Simulation summary

PBE0-D3(BJ) gives the gas-phase reaction In(dmae)3 → In(dmae)2 + dmae (dmae: 2-dimethylaminoethoxo) a In-O distance to the leaving ligand in the reactant of 2.046 Å, a In-N distance to the leaving ligand in the reactant of 2.612 Å, a total Wiberg-Mayer bond order to the leaving ligand of 0.83, a Bader charge on the leaving ligand in the reactant of -0.63 e and an electronic dissociation energy to unrelaxed fragments of 365 kJ/mol. PBE0-D3(BJ) predicts that the gas-phase reaction InCl2(OSiH3) → InCl2 + OSiH3 has a In-O distance to the leaving ligand in the reactant of 1.952 Å, a total Wiberg-Mayer bond order to the leaving ligand of 0.76, a relaxed force constant of the bond that breaks of 321 N/m, a Bader charge on the leaving ligand in the reactant of -0.63 e and an electronic dissociation energy to unrelaxed fragments of 353 kJ/mol. PBE0-D3(BJ) gives the gas-phase reaction InH3(OMe2) → InH3 + Me2O a In-O distance to the leaving ligand in the reactant of 2.385 Å, a total Wiberg-Mayer bond order to the leaving ligand of 0.25, a relaxed force constant of the bond that breaks of 51 N/m, a Bader charge on the leaving ligand in the reactant of 0.04 e and an electronic dissociation energy to unrelaxed fragments of 65 kJ/mol.